a-HfO2 with an OH site density of 6.7 sites/nm², reaction O-H* + HfCl4 → O-HfCl3* + HCl at a full inhibitor layer of benzoic acid (bound by PhCOOH + OH* → C7H5O2* + H2O; 5.0 per nm²), less one molecule per cell,, surface cell area 1.19 nm²
functional: optB88-vdW//r²SCAN+rVV10
remark: not checked against measurements; a surface atom is drawn up, over an unknown barrier; one patch of a glass that a learned potential made; the inhibitors move aside, over an unknown barrier
reaction energy between isolated reactants and isolated products: 0.32 eV

amorphous SiO2 with 4.1 OH per nm², reaction AlH3(NMe3) → AlH3* + NMe3 (AlH3(NMe3) = trihydrido(trimethylamine)aluminium) at a full inhibitor layer of (dimethylamino)trimethylsilane (bound by SiMe3(NMe2) + H* → SiC3H9* + C2H7N; 2.8 per nm²), less one molecule per cell,, 1.45 nm² cell
functional: r²SCAN+rVV10
remark: not checked against measurements; one patch of a glass that a learned potential made; the slab has a lower form
reaction energy between isolated reactants and isolated products: 0.54 eV

TiN (100), bare, reaction [C6H6O3P]* + Ru(tmm)(CO)3 → [C6H6O3P]Ru(tmm)(CO)2* + CO (Ru(tmm)(CO)3 = tricarbonyl(trimethylenemethane)ruthenium) at a full inhibitor layer of phenylphosphonic acid (bound by PhPO3H2 → PC6H6O3* + ½ H2; 4.5 per nm²), less one molecule per cell,, surface cell area 1.78 nm²
functional: r²SCAN+rVV10
remark: not checked against measurements
energy change of reaction from isolated reactants to adsorbed products: 2.10 eV
reaction energy between isolated reactants and isolated products: 2.12 eV

amorphous MoO3 with 4.1 × 10¹⁴ OH/cm² (model of Mo native oxide), reaction O-H* + MoO2Cl2 → O-MoO2Cl* + HCl at a full inhibitor layer of ethanol (bound by EtOH + OH* → C2H5O* + H2O; 3.4 per nm²), less one molecule per cell,, surface cell area 1.46 nm²
functional: rev-vdW-DF2//r²SCAN+rVV10
remark: not checked against measurements; a structure isn't fully relaxed; one patch of a glass that a learned potential made
reaction energy between isolated reactants and isolated products: 0.02 eV

(2×1) oxygen-covered Mo(110) surface (½ ML in threefold sites), reaction HfCl4 → HfCl3* + Cl* at a full inhibitor layer of butanethiol (bound by BuSH → C4H9S* + ½ H2; 5.0 per nm²), less one molecule per cell,, surface cell area 1.82 nm²
functional: r²SCAN+rVV10
remark: not checked against measurements; the inhibitors move aside, over an unknown barrier; the reference layer relaxed to a lower form
energy change of reaction from isolated reactants to adsorbed products: -1.01 eV

Cu (111), bare, reaction TiI4 → TiI3* + I* at a full inhibitor layer of butanethiol (bound by BuSH → C4H9S* + ½ H2; 6.1 per nm²), less one molecule per cell,, surface cell area 1.48 nm²
functional: r²SCAN+rVV10
remark: not checked against measurements; includes a rearrangement of the surface; other bonds change too; the inhibitors move aside, over an unknown barrier
energy change of reaction from isolated reactants to adsorbed products: -0.49 eV

bare W(110), reaction HfCp(OMe)3 → C8H13HfO3* + H* (by C-H scission; HfCp(OMe)3 = (cyclopentadienyl)trimethoxohafnium) at a full inhibitor layer of butanethiol (bound by BuSH → C4H9S* + ½ H2; 6.1 per nm²), less one molecule per cell,, 1.48 nm² cell
functional: rev-vdW-DF2//r²SCAN+rVV10
remark: not checked against measurements; the inhibitors move aside, over an unknown barrier; the reference layer relaxed to a lower form
energy change of reaction from isolated reactants to adsorbed products: 0.82 eV

bare Ru(0001), reaction Al(iBu)3 → Al(iBu)2* + iBu* (Al(iBu)3 = triisobutylaluminium) at a full inhibitor layer of aniline (bound by aniline → C6H6N* + ½ H2; 1.9 per nm²), 1.57 nm² cell
functional: optB88-vdW//r²SCAN+rVV10
remark: not checked against measurements
energy change of reaction from isolated reactants to adsorbed products: -0.99 eV